According to PBEsol, HfNbN₂ (P6̄m2) has a volume of 11 Å³ per atom.
According to PBEsol, Fe2PtNi (Cmmm) (-1.5% biaxial strain in the (010) plane) has a volume of 12 Å³ per atom.
According to PBE, HgMnSSe (P3m1) (remark: not the ground state) has a calculated band gap of 0.0 eV.
At the PBE level, cubic lithium antimonide shows a lowest optical phonon at the zone centre (negative if imaginary) of 168.1 cm⁻¹ and a mean electronic relative permittivity of 10.19.
According to HSE06@PBE, a free-standing 2D crystal of gallium(II) selenide has an electron affinity of 3.3 eV.
At the PBEsol level, YZnSn (Imma) (constrained to the YZnPb lattice) shows a calculated band gap of 0.0 eV.
According to PET-OMat-S+D3(BJ) (machine-learned potential), high tridymite (silicon dioxide) ((0001) plane strained biaxially by -1.2%) has an energy relative to the unstrained cell of 4.329 meV/atom and a mean in-plane stress, positive in tension of -3.396 GPa.
According to PW91, MgCuAl₄O₈ (F4̄3m) (uniaxial strain ε = +2% along [001]) has a net magnetic moment of 0.1 μB per atom.
At the r²SCAN level, Pt3Zn7 (Im-3m) shows a formation energy of -0.3 eV per atom.
At the PBE level, bismuth orthovanadate (Cmmm) (remark: doubtful: the gap is so narrow that the bands may be crossed or inverted) shows a calculated smallest direct gap of 0.106 eV.
According to PBEsol, MnFe₄Pd₅ (P2/m) (constrained to the MnFe₄Ni₅ lattice) has a density of states within about 0.2 eV of the Fermi level of 0.944 states/eV per atom, a spin polarisation near the Fermi level of 22.05 % and a largest spin moment on one atom of 2.484 μB.
According to mBJ, Ga2AlAs3 (Imm2) (+1.6% biaxial strain in the (001) plane, other dimensions held) has a calculated smallest direct gap of 1.570 eV.
According to r²SCAN, La₂FeO₄ (Fmmm) (remark: not the ground state) has a density of states within about 0.4 eV of the Fermi level of 0.209 states/eV per atom and a largest spin moment on one atom of 3.489 μB.
At the PBEsol level, TaNbAsP (Imm2) ((001) biaxial strain, ε∥ = +2%, ε⊥ = 0) shows a density of states within about 0.2 eV of the Fermi level of 0.183 states/eV per atom.
At the HSE06@PBE level, magnesium telluride (P6₃mc) shows a calculated band gap of 3.3 eV. In experiments on MgTe (phase not stated), the band gap is 3.49 eV.
At the LDA level, α-Sn (Fd-3m) shows a density of states within about 0.2 eV of the Fermi level of 0.078 states/eV per atom.